Computed values

| Compound | Space group | System | Method | Result |
|---|---|---|---|---|
| wurtzite AlN co-doped with Mg (25% of cation sites) and Ta (12.5% of cation sites) | - | (0001) film at +3% biaxial strain, one quasi-random Al30Mg12Ta6N48 cell | r²SCAN+rVV10 | density 4.272 g/cc; effective frequency of polar phonons polarized perpendicular to c 577 cm-1; effective polar phonon frequency (∥ c) 477 cm-1 |
| Al-Sc compound Al₃Sc | Pm3̄m | randomly distributed Al vacancies, 2.9 per 100 lattice sites, or 4% of the Al sites | DFT-PBEsol | density 3.03 g/cc; volumetric strain with respect to the ideal crystal with an equal number of sites (error bar of at least 0.5 percentage points) -0.5 % |
| wurtzite AlN co-doped with Zn (16.7% of cation sites) and Hf (16.7% of cation sites) | - | (0001) film at -3% biaxial strain, one quasi-random Al32Zn8Hf8N48 cell | r²SCAN+rVV10 | density 5.528 g/cc; effective frequency of polar phonons polarized perpendicular to c 616 cm-1; effective polar phonon frequency (∥ c) 532 cm-1 |
| HfN (hafnium nitride) | Fm3̄m | boron atoms randomly occupying nitrogen lattice sites, 12.0 per 100 lattice sites, or 24% of the N sites | DFT-PBEsol | density 13.4 g/cc; volumetric strain with respect to the ideal crystal with an equal number of sites (error bar of at least 0.5 percentage points) 4.7 % |